Calculated properties

W(110) (clean surface), reaction SiH2(NEt2)2 → SiH(NEt2)2* + H* (SiH2(NEt2)2 = bis(diethylamino)silane) at a full inhibitor layer of butanethiol (bound by BuSH → C4H9* + S* + ½ H2; 2.7 per nm²), cell footprint 1.48 nm²; r²SCAN+rVV10 (remark: not checked against measurements; the inhibitors move aside, over an unknown barrier; the top may be a constrained point on the way into the layer); transition-state energy (relative to the separated reactants): 0.33 eV; shift of the transition-state energy by the inhibitor (inhibited less uninhibited surface, each at its best site): 4.29 eV
Ru(0001) (clean surface), reaction [C5H14NSi]* + AlMe3 → Me* + [C5H14NSi]AlMe2* (AlMe3 = trimethylaluminium) at a full inhibitor layer of (dimethylamino)trimethylsilane (bound by SiMe3(NMe2) → SiC5H14N* + ½ H2; 1.9 per nm²), cell footprint 1.57 nm²; optB88-vdW//r²SCAN+rVV10 (remark: not checked against measurements; an unconfirmed saddle); transition-state energy (relative to the separated reactants): 0.68 eV; activation barrier (from the adsorbed state): 1.48 eV
amorphous Si3N4, surface groups: 4.3 NH2/nm² + 4.3 NH/nm², reaction N-[C3H7Cl2Si]* + MoCl5 → N-MoCl4* + [C3H7Cl2Si]Cl at a full inhibitor layer of trichloro(propyl)silane (bound by Si(nPr)Cl3 + H* → SiC3H7Cl2* + HCl; 2.6 per nm²), cell footprint 1.16 nm²; rev-vdW-DF2//r²SCAN+rVV10 (remark: not checked against measurements; from a constrained structure, not a true saddle; its edge-sharing tetrahedra may be unusually reactive; one patch of a glass that a learned potential made; the slab has a lower form); transition-state energy (relative to the separated reactants): 3.05 eV; activation barrier (from the adsorbed state): 3.72 eV
methylated a-SiO2 representing SiOCH, with surface densities of 2.8 nm⁻² for Si-CH3 and 1.4 nm⁻² for OH, reaction O-[C3H9Si]* + TaCl5 → O-TaCl4* + [C3H9Si]Cl at a full inhibitor layer of (dimethylamino)trimethylsilane (bound by SiMe3(NMe2) + H* → SiC3H9* + C2H7N; 0.7 per nm²), cell footprint 1.45 nm²; r²SCAN+rVV10 (remark: not checked against measurements; one patch of a glass that a learned potential made; the slab may have a lower form); transition-state energy (relative to the separated reactants): 1.18 eV; activation barrier (from the adsorbed state): 1.70 eV; reaction energy (from the separated reactants to the adsorbed products): -0.73 eV; reaction energy (from the separated reactants to the separated products): -0.18 eV
amorphous Al2O3 with 7.2×10¹⁴ OH/cm², reaction O-H* + MoOCl4 → O-MoOCl3* + HCl at a full inhibitor layer of aniline (bound by aniline + OH* → C6H6N* + H2O; 4.5 per nm²), cell footprint 1.11 nm²; HSE06-D3(BJ)//r²SCAN+rVV10 (remark: not checked against measurements; from a constrained structure, not a true saddle; one patch of a glass that a learned potential made; the slab has a lower form); transition-state energy (relative to the separated reactants): 2.21 eV; shift of the transition-state energy by the inhibitor (inhibited less uninhibited surface, each at its best site): 3.59 eV
TiN (100), bare, reaction Ru(chd)(CO)3 → C9H7O3Ru* + H* (by C-H scission, on the surface's metal atoms; Ru(chd)(CO)3 = tricarbonyl(1,3-cyclohexadiene)ruthenium) at a full inhibitor layer of acetylacetone (enol) (bound by Hacac → C5H7O2* + ½ H2; 3.4 per nm²), cell footprint 1.78 nm²; r²SCAN+rVV10 (remark: not checked against measurements; from a constrained structure, not a true saddle); transition-state energy (relative to the separated reactants): 4.50 eV; shift of the transition-state energy by the inhibitor (inhibited less uninhibited surface, each at its best site): 4.85 eV
amorphous HfO2 with 6.7 OH per nm², reaction O-[C3H9Si]* + Hf(NEtMe)4 → O-Hf(NEtMe)3* + [C3H9Si]NEtMe (Hf(NEtMe)4 = tetrakis(ethylmethylamido)hafnium) at a full inhibitor layer of (dimethylamino)trimethylsilane (bound by SiMe3(NMe2) + H* → SiC3H9* + C2H7N; 2.5 per nm²), less one molecule per cell,, 1.19 nm² cell; HSE06-D3(BJ)//r²SCAN+rVV10 (remark: not checked against measurements; one patch of a glass that a learned potential made; other bonds change too); transition-state energy (relative to the separated reactants): 0.10 eV; reaction energy (from the separated reactants to the adsorbed products): -1.51 eV; reaction energy (from the separated reactants to the separated products): -0.83 eV